Computed values

When hexagonal lanthanum titanium antimonide La3TiSb5 [#193] is calculated with r²SCAN, the atomic volume is 28.1 Å³/atom.
We ran PBEsol on tetragonal Hf-Cr-Au compound HfCrAu6 [#123] (remark: not the ground state) and found that its atomic volume is 17.3 Å³/atom.
When monoclinic BiSbTe2O7 [#15] is calculated with r²SCAN, the atomic volume is 16.5 Å³/atom.
We ran r2SCAN+D3(BJ) on rhombohedral Te3As4 [#166] and found that its atomic volume is 25.8 Å³/atom.